1. F⁻ attack on GeH₃-OH with Ge–O bond breaking in aqueous medium, extra explicit waters: 3, etchant: 1 M, mechanism: associative: DLPNO-CCSD(T)/CBS//B3LYP-D4 plus ωB97M-V/SMD solvation (remark: this method missed its lab check; no saddle was found, so a constrained structure stands in for it) Gibbs free energy of the first transition state (Ge-F bond formation) relative to the separated reactants at 25 °C 50.9 kJ/mol, Gibbs free energy ΔG at 25 °C of the second transition state, in which the Ge–O bond breaks and H is transferred, referenced to infinitely separated reactants 90.2 kJ/mol
2. Ge–H bond scission by OH⁻(aq) in the GeH(GeH₃)₂-H cluster model of germanium, no further explicit waters, etchant at 1 mol/L, direct path with no adduct: ωB97M-V/C-PCM//B3LYP-D4 (remark: this method missed its lab check; no saddle was found, so a constrained structure stands in for it; with so few waters the separated reactants lie too high, so the etchant seems too reactive) G(TS1) − G(separated reactants) for Ge-O formation and Ge-H cleavage at 25 °C 46.6 kJ/mol
3. the aqueous cleavage of the Si-O bond of Si(OSiH3)F2-OSiH3 (a cluster model of SiO2) by HO2⁻ (keeping its O-O bond), 3 further explicit waters, etchant at 1 mol/L, associative path: LC-ωPBE-D3(BJ)/SMD//B3LYP-D4 (remark: this method missed its lab check; no saddle was found, so a constrained structure stands in for it) Gibbs free energy of the first transition state (Si-O bond formation) relative to the separated reactants at 25 °C 30.6 kJ/mol
4. combined attack of H₃PO₄(aq) and H₃O⁺(aq) that cleaves the Si–N bond in silicon nitride modeled as the cluster Si(NHSiH₃)₃-NH₂, associative route in 1 M pre-associated etchant with 3 extra explicit solvent waters: r2SCAN-D4/SMD//B3LYP-D4 (remark: this method missed its lab check; in ωB97M-V/SMD it lies below a neighboring minimum, so is no barrier from that side) Gibbs free energy of the first transition state (Si-O bond formation) relative to the separated reactants at 25 °C -12.4 kJ/mol